Q: What does LDA give for a neutral Co vacancy in Ru2CoNiAl4 in P4/mmm (32-atom cell, from the pure elements) (remark: doubtful: it includes the strain energy of another functional's geometry)?
A: The formation enthalpy is 2.16 eV.

Q: What does r²SCAN+SOC give for the (110) surface of HfTi3Ga2 in Pmc21 (9.5 Å film)?
A: The workfunction is 3.37 eV.

Task: estimate the r²SCAN result for the (100) surface of Mg2PtPd3 in Cmmm (4.0 Å film).
Answer: workfunction 4.52 eV

Task: estimate the PBEsol result for Ca₂Mg₃Y in P4/mmm, #123.
Answer: N(E) within ~0.2 eV of EF 1.036 states/eV per atom

Q: What does HSE12 give for Pb substituting for Ba in BaOsF6 in R-3m (1 in 4)?
A: The calculated energy separation between the highest filled and lowest empty states is 2.821 eV, the cell spin magnetic moment is 8 μB and the maximum site-projected spin moment is 1.271 μB.

Task: estimate the r²SCAN+D3(BJ)-ATM result for RbSb₂Se₄ (110) in P1̄, #2 (10.6 Å thick).
Answer: ionization potential 4.77 eV

Q: What does r²SCAN give for a neutral vacant Ba site (14-fold site) in Ba₃In₃Ga₂ in P6₃/mmc, #194 (32-atom supercell)?
A: The N(E) within ~0.4 eV of EF is 0.499 states/eV per atom.

Task: estimate the HSE06 result for the (100) surface of CuInS2 in Pnma (12.8 Å film).
Answer: ionization potential 6.46 eV
As measured, CuInS2 (I-42d) has an ionisation energy of 5.05 eV.

Q: What does PBEsol give for CaIrSn (101̄0) in P6̄2m, #189 (18.6 Å thick)?
A: The N(E) within ~0.2 eV of EF is 0.471 states/eV per atom.

Q: What does PBEsol give for Cs4TlCl5 in I4?
A: The softest optical mode frequency at q = 0 (negative if unstable) is 34.08 cm⁻¹.

Task: estimate the r²SCAN+D3(BJ) result for a neutral vacant Ca site in CaInN in P4/nmm, #129 (24-atom supercell).
Answer: N(E) within ~0.4 eV of EF 0.252 states/eV per atom

Task: estimate the HSE06 result for S substituting for Se in Pd3Tl2Se2 in R-3m (1 in 8).
Answer: N(E) within ~0.4 eV of EF 0.409 states/eV per atom

Task: estimate the HSE06 result for a neutral vacant S site in lutetium oxysulfide in P3̄m1, #164 (30-atom supercell).
Answer: mean outward NN displacement Δr around the defect -0.023 Å and maximum change in position of a host atom 0.028 Å

Task: estimate the r²SCAN result for Fe₅Si in Cmmm, #65 (remark: doubtful: it relaxed to a cell whose proportions differ from the given one's by over 8%).
Answer: incompressibility 160 GPa

Q: What does vdW-DF3-opt1 give for Rh₅CuAl₆ (001) in Immm, #71 (6.4 Å thick) (remark: doubtful)?
A: The N(E) within ~0.2 eV of EF is 0.333 states/eV per atom.

Q: What does HISS give for PdPt₅Cu₄ in P2/m, #10 (remark: doubtful: the k-mesh, or the interpolation on it, may be too coarse)?
A: The N(E) within ~0.4 eV of EF is 0.497 states/eV per atom.